Computed values

Task: estimate the RPBE result for ordered Hf0.5Ti0.5 (space group #187) (1 + 1 superlattice).
Answer: average DOS within approximately ±0.4 eV of the Fermi level 1.177 states/eV per atom

Task: estimate the LDA result for V4Ga2PN (space group #187) (2 + 2 superlattice).
Answer: average DOS within approximately ±0.4 eV of the Fermi level 0.831 states/eV per atom

Q: What does LDA give for a sheet of MoS2 (moly disulfide)?
A: The VBM depth below vacuum is 6.16 eV.

Task: estimate the PBE result for AuPbO2 (space group P63/mmc) (remark: doubtful).
Answer: formation energy per atom -0.57 eV per atom